Relaxed structures from a DFT study of Be on Ga's site at the threading edge (a-type) dislocation in GaN (P63mc)

They can include metastable forms and reference structures, such as a clean host or a free molecule. Learned potentials proposed many of the starting structures, and made any amorphous part.

The defect in the dipole's cell (BeGa339N340, charge +1), relaxed in r2SCAN:
680
Lattice="27.1054 0 -0.0001 1.511 27.6512 -0.0001 0 0 10.3674" pbc="T T T"
Ga 16.187 1.616 -0.001
Ga 19.519 1.558 0
Ga 22.86 1.607 0
Ga 26.249 1.756 -0.001
Ga 7.867 4.755 -0.001
Ga 17.972 9.807 0
Ga 21.073 9.77 0.001
Ga 24.164 9.851 0.002
Ga 27.194 10.047 0
Ga 19.517 12.541 0.002
Ga 22.573 12.567 0.005
Ga 25.584 12.766 0.002
Ga 1.442 13.06 -0.001
Ga 21.018 15.271 0.007
Ga 24.004 15.464 0.009
Ga 15.095 15.674 -0.001
Ga 26.972 15.769 0.005
Ga 12.09 15.868 0
Ga 2.891 15.976 0.002
Ga 9.051 16.018 0
Ga 5.969 16.059 0
Be 19.645 17.913 0.027
Ga 16.817 18.41 0.009
Ga 25.292 18.471 0.016
Ga 13.734 18.604 0.002
Ga 1.254 18.683 0.006
Ga 10.638 18.748 0.001
Ga 4.372 18.796 0.002
Ga 7.51 18.816 0
Ga 18.843 21.112 0.018
Ga 23.222 21.169 0.033
Ga 15.582 21.289 0.001
Ga 26.495 21.339 0.007
Ga 2.649 21.489 0.001
Ga 9.121 21.541 -0.001
Ga 5.891 21.557 -0.001
Ga 21.025 23.712 0.023
Ga 17.529 23.899 0.013
Ga 24.547 23.928 0.014
Ga 14.144 24.079 0.002
Ga 27.949 24.105 0.004
Ga 4.197 24.243 0
Ga 10.81 24.227 -0.001
Ga 7.507 24.284 -0.001
Ga 19.343 26.5 0.003
Ga 22.718 26.503 0.004
Ga 15.941 26.662 0.003
Ga 26.141 26.671 0.004
Ga 2.444 26.844 0.001
Ga 12.554 26.84 0
Ga 22.332 18.074 0.05
N 19.584 18.068 1.753
N 5.212 7.799 1.949
N 6.78 7.81 1.949
N 17.976 9.815 1.944
N 21.078 9.776 1.944
N 24.171 9.858 1.945
N 14.906 9.959 1.945
N 27.21 10.057 1.943
N 11.878 10.151 1.943
N 3.034 10.38 1.923
N 8.943 10.424 1.922
N 5.987 10.655 1.898
N 19.526 12.555 1.937
N 22.574 12.579 1.938
N 16.505 12.709 1.939
N 25.58 12.778 1.941
N 13.511 12.923 1.943
N 1.433 13.072 1.938
N 10.534 13.142 1.936
N 4.436 13.299 1.928
N 7.526 13.32 1.928
N 21.04 15.279 1.926
N 18.051 15.425 1.929
N 24.019 15.473 1.939
N 15.089 15.692 1.943
N 26.968 15.787 1.945
N 12.092 15.886 1.942
N 2.882 15.995 1.94
N 9.06 16.036 1.939
N 5.968 16.073 1.939
N 22.486 18.13 1.937
N 16.708 18.45 1.944
N 25.351 18.5 1.95
N 13.699 18.623 1.944
N 1.275 18.698 1.946
N 4.378 18.803 1.945
N 7.511 18.823 1.945
N 10.63 18.759 1.944
N 18.603 21.144 1.933
N 23.451 21.176 1.945
N 19.521 1.532 1.965
N 16.192 1.588 1.965
N 22.857 1.575 1.965
N 12.82 1.745 1.964
N 26.25 1.725 1.964
N 2.559 1.909 1.966
N 9.423 1.925 1.966
N 5.995 2.086 1.973
N 17.88 4.279 1.959
N 21.164 4.264 1.959
N 24.473 4.335 1.96
N 14.585 4.372 1.96
N 0.731 4.495 1.962
N 11.243 4.536 1.962
N 4.168 4.708 1.97
N 7.818 4.728 1.971
N 19.524 7.008 1.952
N 22.734 7.029 1.953
N 16.321 7.075 1.953
N 25.956 7.145 1.953
N 13.12 7.216 1.953
N 2.093 7.363 1.95
N 9.892 7.416 1.951
N 15.505 21.301 1.951
N 26.564 21.341 1.955
N 12.324 21.448 1.951
N 2.67 21.483 1.953
N 9.117 21.537 1.952
N 5.896 21.55 1.953
N 21.033 23.64 1.995
N 17.525 23.878 1.976
N 24.55 23.901 1.976
N 14.142 24.062 1.962
N 27.95 24.08 1.964
N 4.195 24.221 1.961
N 10.812 24.209 1.96
N 7.507 24.267 1.96
N 19.352 26.462 1.974
N 22.713 26.462 1.974
N 15.946 26.633 1.967
N 26.137 26.635 1.968
N 2.44 26.812 1.964
N 12.557 26.813 1.964
N 5.83 26.966 1.966
N 9.181 26.966 1.966
Ga 19.901 19.852 2.397
Ga 21.004 17.082 2.541
Ga 18.092 17.254 2.541
Ga 22.129 19.95 2.506
Ga 17.849 0.679 2.592
Ga 21.192 0.679 2.593
Ga 14.472 0.828 2.593
Ga 24.586 0.827 2.593
Ga 0.889 1.002 2.593
Ga 11.085 1.005 2.593
Ga 4.309 1.171 2.59
Ga 7.681 1.173 2.59
Ga 16.215 3.441 2.591
Ga 19.519 3.384 2.591
Ga 22.831 3.425 2.591
Ga 12.88 3.589 2.591
Ga 26.187 3.566 2.591
Ga 2.485 3.752 2.595
Ga 9.499 3.771 2.594
Ga 5.996 3.968 2.595
Ga 17.906 6.124 2.591
Ga 21.135 6.107 2.591
Ga 14.683 6.219 2.59
Ga 24.375 6.176 2.591
Ga 0.531 6.332 2.589
Ga 11.448 6.38 2.588
Ga 3.82 6.533 2.59
Ga 8.175 6.556 2.591
Ga 19.518 8.846 2.593
Ga 16.399 8.917 2.593
Ga 22.65 8.866 2.594
Ga 25.759 8.979 2.595
Ga 13.323 9.061 2.593
Ga 1.702 9.188 2.595
Ga 10.291 9.25 2.594
Ga 4.611 9.556 2.587
Ga 7.378 9.574 2.586
Ga 17.976 11.645 2.591
Ga 21.056 11.602 2.592
Ga 24.132 11.685 2.594
Ga 14.945 11.802 2.59
Ga 27.153 11.896 2.592
Ga 11.947 12.002 2.59
Ga 3.008 12.2 2.591
Ga 8.974 12.245 2.589
Ga 5.988 12.41 2.589
Ga 19.508 14.368 2.588
Ga 22.572 14.389 2.595
Ga 16.502 14.541 2.587
Ga 25.583 14.603 2.593
Ga 13.528 14.77 2.589
Ga 1.437 14.9 2.593
Ga 10.532 14.973 2.59
Ga 4.446 15.101 2.593
Ga 7.508 15.123 2.591
Ga 24.01 17.28 2.598
Ga 15.146 17.535 2.589
Ga 26.933 17.619 2.595
Ga 12.124 17.721 2.589
Ga 2.858 17.815 2.593
Ga 5.952 17.893 2.591
Ga 9.056 17.859 2.59
Ga 16.989 20.262 2.595
Ga 25.073 20.312 2.6
Ga 13.864 20.453 2.584
Ga 28.218 20.519 2.589
Ga 4.305 20.63 2.589
Ga 10.696 20.589 2.587
Ga 7.505 20.651 2.589
Ga 19.167 22.903 2.6
Ga 22.899 22.946 2.601
Ga 15.766 23.123 2.585
Ga 26.314 23.163 2.589
Ga 2.561 23.313 2.59
Ga 12.435 23.28 2.587
Ga 5.865 23.384 2.589
Ga 9.146 23.372 2.588
Ga 21.029 25.556 2.594
Ga 17.602 25.719 2.595
Ga 24.471 25.739 2.596
Ga 14.207 25.898 2.591
Ga 27.885 25.915 2.593
Ga 4.168 26.063 2.591
Ga 7.507 26.111 2.59
Ga 10.838 26.053 2.59
N 17.911 6.127 4.544
N 21.128 6.113 4.544
N 14.709 6.217 4.543
N 24.35 6.181 4.543
N 0.449 6.324 4.539
N 11.534 6.366 4.539
N 3.562 6.491 4.519
N 8.438 6.512 4.52
N 19.515 8.841 4.537
N 16.401 8.906 4.536
N 22.644 8.861 4.537
N 13.341 9.045 4.535
N 25.742 8.969 4.535
N 1.662 9.169 4.53
N 10.334 9.226 4.53
N 4.539 9.542 4.499
N 7.454 9.559 4.499
N 17.967 11.63 4.53
N 21.056 11.591 4.532
N 24.14 11.672 4.533
N 14.939 11.786 4.533
N 27.157 11.883 4.533
N 11.944 11.983 4.534
N 3.002 12.197 4.522
N 8.98 12.239 4.522
N 5.989 12.376 4.51
N 19.499 14.344 4.522
N 22.585 14.366 4.528
N 16.496 14.53 4.528
N 25.587 14.598 4.533
N 13.521 14.752 4.534
N 1.439 14.894 4.533
N 10.526 14.963 4.531
N 4.45 15.088 4.527
N 7.5 15.108 4.527
N 21.031 17.006 4.476
N 18.093 17.247 4.49
N 23.981 17.287 4.533
N 15.16 17.523 4.537
N 26.908 17.616 4.541
N 12.129 17.713 4.538
N 2.847 17.811 4.538
N 5.946 17.889 4.536
N 9.053 17.852 4.536
N 20.239 19.839 4.511
N 21.799 19.864 4.542
N 13.915 20.454 4.546
N 28.164 20.523 4.549
N 4.287 20.636 4.546
N 10.708 20.592 4.545
N 7.502 20.657 4.544
N 17.846 0.697 4.56
N 21.195 0.698 4.56
N 14.473 0.847 4.557
N 24.583 0.851 4.557
N 0.886 1.028 4.557
N 11.086 1.027 4.557
N 4.313 1.203 4.561
N 7.676 1.203 4.561
N 19.519 3.397 4.552
N 22.829 3.442 4.552
N 16.217 3.454 4.552
N 12.889 3.602 4.552
N 26.178 3.584 4.552
N 2.47 3.765 4.559
N 9.513 3.78 4.559
N 5.996 4.026 4.572
N 17.15 20.257 4.559
N 24.91 20.31 4.563
N 19.217 22.926 4.575
N 22.852 22.954 4.575
N 15.79 23.132 4.556
N 26.289 23.173 4.558
N 2.55 23.33 4.554
N 12.444 23.293 4.552
N 5.86 23.4 4.551
N 9.146 23.386 4.551
N 21.031 25.579 4.571
N 17.609 25.733 4.564
N 24.463 25.753 4.564
N 14.211 25.918 4.557
N 27.879 25.939 4.558
N 4.168 26.089 4.557
N 7.505 26.132 4.555
N 10.835 26.076 4.556
Ga 4.885 7.717 5.083
Ga 7.111 7.733 5.084
Ga 19.645 18.09 5.147
Ga 16.187 1.616 5.183
Ga 19.519 1.558 5.183
Ga 22.86 1.606 5.183
Ga 12.819 1.77 5.182
Ga 26.249 1.755 5.183
Ga 2.557 1.936 5.182
Ga 9.427 1.948 5.182
Ga 5.996 2.122 5.179
Ga 17.88 4.294 5.181
Ga 21.162 4.281 5.181
Ga 14.59 4.388 5.178
Ga 24.467 4.354 5.179
Ga 0.712 4.51 5.177
Ga 11.262 4.547 5.176
Ga 4.123 4.736 5.182
Ga 7.867 4.755 5.183
Ga 19.521 7.012 5.181
Ga 22.72 7.034 5.18
Ga 16.332 7.076 5.179
Ga 25.912 7.145 5.178
Ga 13.166 7.213 5.176
Ga 1.947 7.353 5.178
Ga 10.043 7.404 5.177
Ga 17.972 9.805 5.183
Ga 21.073 9.768 5.184
Ga 24.166 9.847 5.185
Ga 14.91 9.947 5.182
Ga 27.196 10.045 5.184
Ga 11.895 10.135 5.181
Ga 3.013 10.378 5.177
Ga 8.969 10.42 5.176
Ga 5.99 10.578 5.165
Ga 19.517 12.536 5.182
Ga 22.578 12.557 5.187
Ga 16.497 12.695 5.181
Ga 25.588 12.761 5.185
Ga 13.503 12.901 5.181
Ga 1.443 13.059 5.183
Ga 10.528 13.129 5.181
Ga 4.452 13.269 5.181
Ga 7.515 13.29 5.18
Ga 21.033 15.251 5.18
Ga 18.054 15.425 5.171
Ga 24.014 15.455 5.184
Ga 15.083 15.667 5.182
Ga 26.976 15.768 5.186
Ga 12.084 15.867 5.183
Ga 2.893 15.976 5.186
Ga 9.049 16.018 5.184
Ga 5.969 16.059 5.184
Ga 22.397 18.104 5.154
Ga 16.747 18.411 5.179
Ga 25.318 18.478 5.192
Ga 13.711 18.607 5.185
Ga 1.264 18.686 5.188
Ga 10.63 18.749 5.185
Ga 4.374 18.797 5.186
Ga 7.508 18.817 5.184
Ga 18.882 21.091 5.166
Ga 23.176 21.132 5.173
Ga 15.58 21.293 5.169
Ga 26.492 21.341 5.175
Ga 12.344 21.449 5.18
Ga 2.65 21.491 5.183
Ga 9.12 21.542 5.182
Ga 5.891 21.558 5.183
Ga 21.026 23.709 5.191
Ga 17.532 23.892 5.188
Ga 24.541 23.917 5.191
Ga 14.145 24.08 5.183
Ga 27.948 24.105 5.185
Ga 4.197 24.244 5.183
Ga 10.81 24.228 5.182
Ga 7.507 24.284 5.183
Ga 19.343 26.498 5.185
Ga 22.718 26.501 5.186
Ga 15.942 26.661 5.186
Ga 26.139 26.668 5.187
Ga 2.443 26.844 5.184
Ga 12.554 26.84 5.184
Ga 5.836 26.994 5.182
Ga 9.176 26.992 5.182
N 19.52 1.53 7.148
N 16.192 1.587 7.149
N 22.857 1.573 7.149
N 12.821 1.743 7.148
N 26.248 1.723 7.148
N 2.559 1.908 7.15
N 17.88 4.278 7.142
N 21.164 4.263 7.142
N 24.473 4.334 7.143
N 14.585 4.372 7.143
N 0.73 4.494 7.146
N 11.243 4.536 7.146
N 19.523 7.007 7.136
N 22.734 7.029 7.136
N 16.321 7.075 7.136
N 25.956 7.145 7.137
N 13.12 7.217 7.137
N 2.093 7.363 7.134
N 9.892 7.417 7.135
N 5.211 7.8 7.133
N 6.78 7.811 7.133
N 17.976 9.814 7.128
N 21.077 9.774 7.128
N 24.17 9.858 7.129
N 14.907 9.961 7.129
N 27.209 10.058 7.126
N 11.879 10.152 7.127
N 3.033 10.382 7.106
N 8.943 10.424 7.106
N 5.987 10.655 7.082
N 19.526 12.551 7.117
N 22.571 12.575 7.121
N 16.508 12.712 7.123
N 25.576 12.78 7.125
N 13.513 12.924 7.126
N 1.431 13.074 7.121
N 10.535 13.143 7.12
N 4.435 13.3 7.112
N 7.526 13.32 7.112
N 21.034 15.279 7.106
N 18.06 15.435 7.109
N 24.007 15.471 7.117
N 15.095 15.694 7.126
N 26.959 15.791 7.128
N 12.095 15.887 7.125
N 2.877 15.996 7.124
N 9.06 16.037 7.123
N 5.967 16.074 7.123
N 19.612 18.083 7.072
N 22.42 18.101 7.098
N 16.735 18.437 7.126
N 25.322 18.499 7.135
N 13.708 18.626 7.129
N 1.262 18.699 7.131
N 4.373 18.803 7.13
N 7.511 18.823 7.13
N 10.634 18.759 7.129
N 18.74 21.115 7.127
N 23.323 21.153 7.13
N 15.515 21.31 7.124
N 26.55 21.349 7.131
N 12.329 21.448 7.135
N 2.663 21.483 7.137
N 5.894 21.55 7.137
N 9.118 21.536 7.136
N 14.145 24.06 7.146
N 27.946 24.078 7.147
N 4.194 24.221 7.145
N 10.812 24.209 7.144
N 7.507 24.266 7.144
N 2.439 26.811 7.148
N 12.558 26.812 7.148
N 5.83 26.965 7.15
N 9.181 26.966 7.149
N 9.423 1.924 7.15
N 5.995 2.086 7.156
N 4.168 4.708 7.154
N 7.818 4.728 7.155
N 21.032 23.641 7.173
N 17.536 23.861 7.157
N 24.537 23.882 7.158
N 19.352 26.46 7.157
N 22.712 26.46 7.157
N 15.948 26.628 7.151
N 26.134 26.629 7.151
Ga 17.848 0.679 7.776
Ga 21.192 0.679 7.777
Ga 14.473 0.825 7.776
Ga 24.584 0.824 7.777
Ga 0.889 1.001 7.777
Ga 11.085 1.004 7.776
Ga 4.309 1.171 7.774
Ga 7.681 1.173 7.774
Ga 16.215 3.44 7.774
Ga 19.519 3.383 7.775
Ga 22.831 3.425 7.775
Ga 12.881 3.588 7.774
Ga 26.186 3.565 7.775
Ga 2.484 3.751 7.779
Ga 9.499 3.77 7.778
Ga 5.996 3.967 7.779
Ga 17.906 6.123 7.775
Ga 21.135 6.107 7.775
Ga 14.683 6.219 7.774
Ga 24.375 6.176 7.774
Ga 0.531 6.332 7.773
Ga 11.448 6.38 7.772
Ga 3.82 6.534 7.774
Ga 8.175 6.556 7.774
Ga 19.517 8.845 7.777
Ga 16.399 8.916 7.777
Ga 22.65 8.864 7.778
Ga 25.759 8.979 7.779
Ga 13.323 9.062 7.777
Ga 1.701 9.189 7.779
Ga 10.292 9.251 7.777
Ga 4.611 9.557 7.771
Ga 7.378 9.574 7.77
Ga 17.976 11.642 7.777
Ga 21.055 11.597 7.779
Ga 24.131 11.684 7.78
Ga 14.946 11.804 7.776
Ga 27.151 11.897 7.776
Ga 11.948 12.003 7.774
Ga 3.006 12.201 7.774
Ga 8.974 12.245 7.773
Ga 5.988 12.411 7.773
Ga 19.506 14.354 7.777
Ga 22.568 14.378 7.782
Ga 16.503 14.54 7.775
Ga 25.578 14.603 7.779
Ga 13.531 14.771 7.774
Ga 1.433 14.902 7.776
Ga 10.534 14.974 7.773
Ga 4.444 15.102 7.776
Ga 7.508 15.124 7.775
Ga 21.004 17.022 7.84
Ga 18.063 17.216 7.82
Ga 24.005 17.257 7.785
Ga 15.149 17.534 7.781
Ga 26.922 17.62 7.783
Ga 12.128 17.722 7.775
Ga 2.852 17.816 7.778
Ga 5.95 17.893 7.775
Ga 9.058 17.859 7.775
Ga 16.959 20.265 7.764
Ga 25.093 20.32 7.775
Ga 13.865 20.455 7.771
Ga 28.214 20.52 7.774
Ga 4.303 20.63 7.773
Ga 10.697 20.589 7.771
Ga 7.505 20.651 7.773
Ga 19.185 22.925 7.795
Ga 22.877 22.963 7.794
Ga 15.767 23.131 7.776
Ga 26.312 23.17 7.778
Ga 2.56 23.313 7.774
Ga 12.436 23.28 7.772
Ga 5.864 23.384 7.773
Ga 9.146 23.371 7.772
Ga 21.029 25.562 7.779
Ga 17.604 25.713 7.777
Ga 24.467 25.732 7.777
Ga 14.207 25.898 7.776
Ga 27.885 25.914 7.777
Ga 4.168 26.063 7.775
Ga 7.507 26.111 7.773
Ga 10.838 26.052 7.774
Ga 19.622 19.706 7.939
Ga 22.383 19.765 7.885
N 17.846 0.698 9.743
N 21.195 0.699 9.743
N 14.473 0.848 9.74
N 24.584 0.852 9.74
N 0.886 1.028 9.741
N 11.086 1.027 9.74
N 4.313 1.203 9.745
N 7.676 1.203 9.745
N 19.519 3.397 9.736
N 22.829 3.443 9.736
N 16.216 3.455 9.736
N 12.889 3.602 9.736
N 26.178 3.584 9.736
N 2.47 3.766 9.743
N 9.513 3.781 9.743
N 17.911 6.128 9.728
N 21.128 6.114 9.728
N 14.709 6.218 9.726
N 24.35 6.182 9.727
N 0.448 6.325 9.723
N 11.534 6.367 9.723
N 3.562 6.492 9.703
N 8.438 6.513 9.703
N 19.515 8.842 9.721
N 16.402 8.908 9.72
N 22.644 8.862 9.721
N 13.343 9.047 9.719
N 25.741 8.971 9.719
N 1.661 9.17 9.714
N 10.334 9.227 9.714
N 4.538 9.543 9.683
N 7.454 9.56 9.683
N 17.968 11.631 9.715
N 21.055 11.593 9.716
N 24.135 11.678 9.717
N 14.945 11.792 9.717
N 27.154 11.887 9.717
N 11.947 11.985 9.717
N 3.001 12.198 9.706
N 8.981 12.24 9.705
N 5.989 12.376 9.693
N 19.499 14.344 9.702
N 22.573 14.38 9.71
N 16.514 14.545 9.711
N 25.577 14.605 9.716
N 13.53 14.756 9.719
N 1.435 14.896 9.716
N 10.53 14.965 9.715
N 4.449 15.088 9.711
N 7.501 15.109 9.71
N 20.926 17.053 9.736
N 18.207 17.294 9.729
N 23.933 17.3 9.709
N 15.199 17.531 9.723
N 26.89 17.618 9.724
N 12.143 17.715 9.722
N 2.841 17.811 9.721
N 5.945 17.889 9.72
N 9.057 17.853 9.72
N 20.215 19.789 9.737
N 21.791 19.876 9.703
N 17.155 20.263 9.71
N 24.902 20.308 9.723
N 13.921 20.455 9.728
N 28.16 20.522 9.731
N 4.286 20.635 9.729
N 10.711 20.591 9.728
N 7.503 20.656 9.728
N 15.791 23.13 9.743
N 26.288 23.17 9.744
N 2.549 23.329 9.737
N 12.445 23.292 9.736
N 5.86 23.399 9.735
N 9.147 23.385 9.734
N 17.609 25.735 9.744
N 24.464 25.756 9.744
N 14.211 25.918 9.74
N 27.879 25.938 9.741
N 4.168 26.089 9.74
N 7.506 26.132 9.738
N 10.835 26.075 9.74
N 5.996 4.027 9.755
N 19.22 22.932 9.76
N 22.851 22.963 9.76
N 21.031 25.58 9.755
Ga 4.885 7.717 10.266
Ga 7.111 7.734 10.267
Ga 5.99 10.578 10.348
Ga 12.819 1.77 10.366
Ga 2.557 1.936 10.366
Ga 9.427 1.948 10.366
Ga 5.996 2.122 10.363
Ga 17.88 4.295 10.364
Ga 21.162 4.282 10.365
Ga 14.59 4.388 10.362
Ga 24.467 4.355 10.363
Ga 0.712 4.51 10.36
Ga 11.262 4.548 10.359
Ga 4.123 4.737 10.366
Ga 19.521 7.013 10.365
Ga 22.72 7.035 10.364
Ga 16.332 7.077 10.363
Ga 25.912 7.147 10.362
Ga 13.166 7.215 10.36
Ga 1.947 7.354 10.361
Ga 10.043 7.405 10.361
Ga 14.912 9.951 10.365
Ga 11.896 10.136 10.365
Ga 3.013 10.378 10.361
Ga 8.969 10.42 10.36
Ga 16.504 12.707 10.365
Ga 13.506 12.904 10.365
Ga 10.53 13.129 10.365
Ga 4.451 13.269 10.365
Ga 7.515 13.29 10.364
Ga 18.076 15.459 10.362
Ga 12.346 21.447 10.366
Ga 5.836 26.993 10.366
Ga 9.176 26.992 10.366
